DFT results

In2Al2N3P (P3m1) by DFT-r2SCAN -> computed band gap 0.0 eV
CoPt2Ni (I4/mmm), (100) surface, 9.4 Å film by DFT-r2SCAN -> density of states within about 0.2 eV of the Fermi level 0.827 states/eV per atom, spin polarisation near the Fermi level -56.05 %, largest spin moment on one atom 2.283 μB
NbRu3 (0001) surface (P63/mmc), 8.7 Å film by HSEsol -> computed band gap 0.0 eV; vs observed: bulk NbRu3 (phase not stated): band gap = 0 eV (a metal, no gap)
MnP-type PdGe (Pnma) by DFT-PBEsol -> formation energy -0.5 eV/atom
K2HgCl4 (010) surface (C2/m), 8.3 Å film by WC -> ionization energy 6.3 eV
Cd4LaGd3Pd8 (Pm-3m) by DFT-r2SCAN (remark: doubtful: it includes the strain energy of another functional's geometry) -> energy of mixing from CdLaPd2 and CdGdPd2 in the R-3m structure 17.49 meV/atom
Y2CI2 (R-3m), two-dimensional crystal, 1 layer by HSE06+D3 -> electron affinity 4.4 eV
Zr2AuAl2 (P4/mbm), Ag substituting for Au, 1 in 8 by N12 -> density of states within about 0.4 eV of the Fermi level 0.453 states/eV per atom
In2GaAl2As5 (Imm2), (010) surface, 4.1 Å film by DFT-PBEsol -> electron affinity 3.9 eV
Ca2TeF2 (I4/mmm), lanthanum substitutional on calcium (LaCa), 1 in 10 by DSH -> computed widest gap near the Fermi level 1.751 eV, computed gap between filled and empty levels 1.418 eV, net spin moment of the cell 1 μB, largest spin moment on one atom 0.212 μB
magnesium sesquicarbide (C2/m), aluminum substitutional on magnesium (AlMg), 1 in 24 by DFT-r2SCAN -> substitution energy 1.9 eV
L10 TaIr (110) surface, 4.0 Å film by DFT-r2SCAN -> surface energy 3.0 J/m2